DFT results

GGA-PBEsol run on MnP-type palladium monosilicide(0 1 0) surface, 3.4 Å thick layer finished: electronic DOS in a window of about ±0.2 eV centered on the Fermi energy = 0.456 states/eV per atom
GGA-PBE run on BN (space group P-6m2), sheet, 2 layers (remark: doubtful) finished: ionization potential = 5.86 eV
GGA-PBEsol run on GeSb2Se2Te2, I_{Te} (3-fold site) in a sheet, substitution level 1/8 (remark: doubtful) finished: work function = 4.77 eV
optB86b-vdW run on MoTi (space group #65) finished: electronic DOS in a window of about ±0.2 eV centered on the Fermi energy = 1.227 states/eV per atom, average electron speed at the Fermi level = 4.379 10⁵ m/s
GGA-PBEsol run on fluorite-type strontium difluoride, In_{Sr}, substitution level 1/8 finished: substitution energy E_sub = 6.24 eV
revPBE+D3(BJ) run on Ga3Sn, (010) slab, approximately 8 Å thick, indexed in the ordered unit cell, with Pb on the outermost Sn sites finished: work function = 3.90 eV
LDA run on AsGaInSb(11-20) surface (space group #160), 8.5 Å thick layer finished: ionization potential = 4.94 eV
MS2 run on InSSbTe2 (space group #160) finished: computed energy band gap = 0.22 eV
r²SCAN run on molybdenum monocarbide (MoC), (11-20) slab, ~7 Å thick, outermost C replaced by Ge finished: work function = 4.74 eV
r²SCAN run on Al2C2Nb3Ti (space group #156) finished: electronic DOS in a window of about ±0.4 eV centered on the Fermi energy = 0.340 states/eV per atom
GGA-PBE run on Mg2O3Zn (space group #71), neutral Vac_{Zn}, 30-site supercell finished: average outward displacement of the defect's nearest neighbors = 0.117 Å, largest displacement of a host atom = 0.153 Å
GGA-PBE run on ordered Sn0.5Si0.5C (space group #8) finished: highest phonon frequency at q = 0 for the cell used in the calculation = 803.0 cm^-1